Q: What does PBE give for substitutional antimony on the tellurium site in a sheet of MoSTe (with 14.3% antimony)?
A: The vertical distance between the top and bottom atoms is 3.419 Å, the ⟨d_NN⟩ (dopant site, 3-fold coordination) is 2.792 Å and the per-atom area change ΔA/A_0 is 0.947 %.

Task: estimate the PBE result for a neutral bismuth-on-selenium antisite defect in a sheet of BiSbSeTe2 (20 atoms per supercell).
Answer: vertical distance between the top and bottom atoms 7.562 Å, average displacement of first-nearest-neighbor atoms away from the defect site 0.081 Å and maximum change in position of a host atom 0.194 Å

Q: What does PBEsol give for a neutral tellurium monovacancy (next to 1 Bi and 2 Sb) in a sheet of BiSbTe3 (20 atoms per supercell)?
A: The vertical distance between the top and bottom atoms is 7.377 Å, the average displacement of first-nearest-neighbor atoms away from the defect site is -0.054 Å and the maximum change in position of a host atom is 0.117 Å.

Task: estimate the r2SCAN result for Cl substituting for Te (6-fold site) in a sheet of GeIn2Te4 (6.25% Cl).
Answer: vertical distance between the top and bottom atoms 10.67 Å, ⟨d_NN⟩ (dopant site, 6-fold coordination) 3.149 Å and per-atom area change ΔA/A_0 0.074 %